Relaxed structures from a DFT study of perovskite CaTiO3 with 2 K for Ca and 1 O vacancy in 8 formula units; lowest arrangement found, stress-free

They can include metastable forms, forms that only their symmetry keeps from distorting, and reference structures, such as a clean host or a free molecule. Many lattices were held, and may come from another functional. Learned potentials proposed many of the starting structures, and made any amorphous part.

A crystal, started in the perovskite structure (6 Ca, 2 K, 23 O and 8 Ti atoms), loosely relaxed in PBEsol with the lattice free:
39
Lattice="7.6607 0.0041 0.0008 0.0041 7.7023 0.0035 0.0008 0.0036 7.652" pbc="T T T"
O 5.926 1.614 0.004
K 0.02 3.836 0.006
K 3.855 3.91 0.044
O 2.153 6.003 0.032
O 1.694 1.711 0.054
O 3.76 1.607 1.679
O 0.097 6.09 1.698
O 5.815 3.852 1.828
Ti 5.648 1.8 1.942
Ti 5.74 5.708 1.943
Ti 1.872 2.041 1.969
Ti 1.898 5.69 1.952
O 3.836 5.894 2.137
O 0.072 1.696 2.211
O 1.86 3.871 2.156
O 5.742 7.697 2.264
O 1.782 6.254 3.721
O 2.246 1.742 3.769
O 5.506 2.18 3.812
O 6.117 5.591 3.819
Ca 7.448 3.634 3.924
Ca 3.834 7.628 3.872
Ca 7.488 7.575 3.868
Ca 3.785 3.749 4.052
O 0.03 1.701 5.443
O 3.877 5.614 5.423
O 5.53 0.022 5.475
O 1.755 3.921 5.463
Ti 5.734 5.716 5.749
Ti 1.893 5.803 5.75
O 2.298 0.039 5.763
Ti 1.894 1.829 5.767
Ti 5.69 1.887 5.774
O 5.969 3.862 5.81
O 3.841 2.146 5.908
O 0.063 6.133 5.872
Ca 3.895 0.033 7.519
O 5.62 6.082 7.637
Ca 7.576 7.661 7.622

A crystal, started in the perovskite structure (6 Ca, 2 K, 23 O and 8 Ti atoms), loosely relaxed in PBEsol with the lattice free:
39
Lattice="7.7355 0.0011 0.0051 0.0011 7.6211 -0.0609 0.0051 -0.0606 7.6557" pbc="T T T"
O 1.732 2.224 0.047
O 6.138 2.201 0.063
Ca 3.868 3.728 0.089
O 2.436 5.577 0.09
O 5.306 5.596 0.126
O 0.03 5.249 1.397
O 3.935 1.672 1.582
O 1.812 7.574 1.675
O 6.072 7.573 1.705
Ti 1.775 5.622 1.787
Ti 6.023 5.628 1.799
Ti 1.915 1.902 1.88
Ti 5.768 1.907 1.866
O 0.071 1.943 2.114
O 2.429 3.902 2.171
O 5.393 3.886 2.182
Ca 7.718 0.178 3.731
K 3.888 7.527 3.684
K 0.015 3.793 3.81
O 1.645 5.98 3.78
O 6.121 5.967 3.791
O 2.171 1.784 3.864
O 5.685 1.764 3.873
Ca 3.884 3.566 4.002
O 3.91 5.557 5.395
O 0.051 1.666 5.634
O 1.885 3.82 5.647
Ti 1.907 5.717 5.609
Ti 5.768 5.702 5.611
Ti 1.98 1.843 5.712
Ti 5.797 1.846 5.732
O 5.944 3.817 5.682
O 3.918 2.038 6.011
O 2.108 -0.014 6.107
O 5.723 -0.019 6.128
O 0.052 5.816 6.109
Ca 0.045 3.727 7.217
Ca 0.019 0.16 7.537
Ca 3.875 7.492 7.525

A crystal, started in the perovskite structure (6 Ca, 2 K, 23 O and 8 Ti atoms), loosely relaxed in PBEsol with the lattice free:
39
Lattice="7.6334 -0.0039 0.0261 -0.0039 7.6902 0.0037 0.0261 0.0037 7.6963" pbc="T T T"
K 3.819 7.652 0.042
O 1.638 1.718 0.117
O 5.93 2.043 0.056
K 3.826 3.798 0.125
O 5.936 5.586 0.065
O 1.635 5.928 0.123
Ca 0.154 3.792 0.264
O 6.026 7.668 1.795
Ti 5.762 1.835 1.943
O 1.97 3.825 1.887
O 3.806 1.747 2.048
Ti 1.912 1.85 1.964
Ti 5.748 5.705 1.96
Ti 1.914 5.756 1.962
O 3.805 5.912 2.04
O 7.609 2.12 2.273
O 5.572 3.831 2.303
O 7.613 5.548 2.296
O 1.702 7.672 2.332
Ca 3.743 3.789 3.72
Ca 0.275 3.819 3.817
Ca 3.698 7.639 3.775
Ca 7.513 7.643 3.863
O 5.565 1.423 4.023
O 2.006 2.195 3.981
O 2.027 5.461 3.981
O 5.557 6.2 4.029
O 6.051 3.815 5.343
O 2.116 7.671 5.61
Ti 5.778 2.056 5.742
O 7.549 6.179 5.748
O 7.547 1.446 5.751
Ti 1.955 1.832 5.809
Ti 5.778 5.571 5.75
Ti 1.947 5.697 5.827
O 3.862 2.024 5.936
O 3.857 5.615 5.957
O 1.512 3.838 6.056
Ca 0.06 7.646 7.681

A crystal, started in the perovskite structure (6 Ca, 2 K, 23 O and 8 Ti atoms), loosely relaxed in PBEsol with the lattice free:
39
Lattice="7.7593 -0.0244 -0.0261 -0.0243 7.6466 0 -0.0261 0 7.6375" pbc="T T T"
O 6.176 1.82 -0.005
O 1.421 2.103 -0.004
O 5.676 5.808 0.007
O 1.781 0.023 1.541
O 0.064 5.621 1.516
O 3.895 1.667 1.559
Ti 2.091 1.86 1.841
O 6.477 0.077 1.943
Ti 5.701 1.853 1.888
Ti 1.831 5.703 1.869
Ti 5.87 5.907 1.95
O 6.191 3.62 1.984
O 1.839 3.751 2.058
O 4.029 6.091 2.104
O 1.928 1.579 3.663
O 5.533 1.661 3.76
K 3.926 3.868 3.764
O 6.227 5.722 3.792
O 1.687 5.968 3.763
Ca 3.656 0.002 3.937
Ca 0.028 3.992 3.933
Ca -0.023 7.639 4.027
O -0.023 2.072 5.336
O 2.035 3.794 5.472
O 3.914 5.998 5.506
Ti 5.711 1.842 5.711
O 5.777 3.776 5.713
Ti 5.753 5.715 5.73
O 6.136 7.596 5.727
Ti 1.762 1.93 5.782
Ti 1.887 5.657 5.77
O 1.736 -0.003 5.894
O 3.86 1.595 5.907
O 0.041 5.52 5.983
Ca 3.709 7.412 7.544
K 3.895 3.761 7.582
Ca 7.517 3.803 7.603
O 2.244 5.614 7.605
Ca 7.686 7.531 7.556

A crystal, started in the perovskite structure (Ca6K2Ti8O23), relaxed in PBEsol with the lattice free:
{"group": "Pm", "cell": {"a": 7.655, "b": 7.644, "c": 7.691, "beta": 90.05}, "sites": [["Ca", "1a", 0.504, 0, 0.4649], ["Ca", "1a", 0.9635, 0, 0.499], ["Ca", "1b", 0.0079, 0.5, 0.4907], ["Ca", "1b", 0.5194, 0.5, 0.0104], ["Ca", "1b", 0.5229, 0.5, 0.4927], ["Ca", "1b", 0.9984, 0.5, 0.9941], ["K", "1a", 0.4951, 0, 0.9986], ["K", "1a", 0.9963, 0, 0.0061], ["O", "1a", 0.2662, 0, 0.7037], ["O", "1a", 0.2696, 0, 0.275], ["O", "1a", 0.7215, 0, 0.2401], ["O", "1a", 0.7561, 0, 0.7693], ["O", "1b", 0.1903, 0.5, 0.2409], ["O", "1b", 0.7609, 0.5, 0.7079], ["O", "1b", 0.7727, 0.5, 0.2969], ["O", "2c", 0.0095, 0.2709, 0.7264], ["O", "2c", 0.2277, 0.2716, 0.995], ["O", "2c", 0.2785, 0.3044, 0.512], ["O", "2c", 0.4935, 0.2885, 0.2404], ["O", "2c", 0.4948, 0.2915, 0.7806], ["O", "2c", 0.7136, 0.2169, 0.5071], ["O", "2c", 0.7705, 0.2931, 0.0069], ["O", "2c", 0.9956, 0.2234, 0.2962], ["Ti", "2c", 0.2489, 0.2572, 0.2417], ["Ti", "2c", 0.253, 0.2366, 0.7385], ["Ti", "2c", 0.7432, 0.2534, 0.7476], ["Ti", "2c", 0.7557, 0.2508, 0.2485]]}

A crystal, started in the perovskite structure (Ca6K2Ti8O23), relaxed in r2SCAN+rVV10 with the lattice free:
{"group": "Pm", "cell": {"a": 7.667, "b": 7.656, "c": 7.683, "beta": 90.0}, "sites": [["Ca", "1a", 0.0064, 0, 0.5088], ["Ca", "1a", 0.5162, 0, 0.9896], ["Ca", "1a", 0.5228, 0, 0.5059], ["Ca", "1a", 0.9965, 0, 0.001], ["Ca", "1b", 0.5055, 0.5, 0.5299], ["Ca", "1b", 0.9679, 0.5, 0.5009], ["K", "1b", 0.4946, 0.5, 0.0006], ["K", "1b", 0.9962, 0.5, 0.9949], ["O", "1a", 0.1933, 0, 0.7585], ["O", "1a", 0.7632, 0, 0.2908], ["O", "1a", 0.7736, 0, 0.7078], ["O", "1b", 0.2686, 0.5, 0.2941], ["O", "1b", 0.2695, 0.5, 0.7222], ["O", "1b", 0.722, 0.5, 0.7595], ["O", "1b", 0.7517, 0.5, 0.2335], ["O", "2c", 0.009, 0.2332, 0.2754], ["O", "2c", 0.2277, 0.2278, 0.0055], ["O", "2c", 0.2773, 0.1966, 0.4881], ["O", "2c", 0.4935, 0.2124, 0.7604], ["O", "2c", 0.4945, 0.2074, 0.2219], ["O", "2c", 0.7144, 0.2803, 0.4943], ["O", "2c", 0.7696, 0.2093, 0.9947], ["O", "2c", 0.9958, 0.2758, 0.7066], ["Ti", "2c", 0.2493, 0.2431, 0.7557], ["Ti", "2c", 0.253, 0.2637, 0.2596], ["Ti", "2c", 0.744, 0.2465, 0.2516], ["Ti", "2c", 0.7549, 0.25, 0.7512]]}

A crystal, started in the perovskite structure (Ca6K2Ti8O23), relaxed in LDA with the lattice free:
{"group": "Pm", "cell": {"a": 7.586, "b": 7.566, "c": 7.594, "beta": 90.01}, "sites": [["Ca", "1a", 0.0083, 0, 0.5085], ["Ca", "1a", 0.5182, 0, 0.9886], ["Ca", "1a", 0.5241, 0, 0.5058], ["Ca", "1a", 0.9987, 0, 0.0037], ["Ca", "1b", 0.5037, 0.5, 0.5334], ["Ca", "1b", 0.9624, 0.5, 0.4964], ["K", "1b", 0.4934, 0.5, 0.0017], ["K", "1b", 0.9962, 0.5, 0.9922], ["O", "1a", 0.1871, 0, 0.7606], ["O", "1a", 0.7635, 0, 0.2974], ["O", "1a", 0.7749, 0, 0.7029], ["O", "1b", 0.2695, 0.5, 0.2973], ["O", "1b", 0.2713, 0.5, 0.7251], ["O", "1b", 0.7193, 0.5, 0.7638], ["O", "1b", 0.7558, 0.5, 0.2298], ["O", "2c", 0.0089, 0.2317, 0.2762], ["O", "2c", 0.2269, 0.2282, 0.0062], ["O", "2c", 0.2788, 0.1938, 0.4899], ["O", "2c", 0.4941, 0.21, 0.7605], ["O", "2c", 0.495, 0.2056, 0.2204], ["O", "2c", 0.7124, 0.2852, 0.4943], ["O", "2c", 0.7709, 0.2052, 0.9949], ["O", "2c", 0.9959, 0.279, 0.7028], ["Ti", "2c", 0.2482, 0.243, 0.755], ["Ti", "2c", 0.2536, 0.2629, 0.2602], ["Ti", "2c", 0.7444, 0.246, 0.2503], ["Ti", "2c", 0.7546, 0.2499, 0.7496]]}
